First-principles data

[HISS] interstitial H near the interface of SiO2 on relaxed Si0.25Ge0.75(001), 0.4 Å into the Si0.25Ge0.75 from interface 1, bonded to 2 Si at charge +1, bonded to 1 Si at charge -1 (remark: one site in one model; its rebonding leaves an atom further out short of a bond; the same calculation in HSE06 missed its lab check): E_t − E_v (+1/-1), Si₀.₂₅Ge₀.₇₅ = 0.71 eV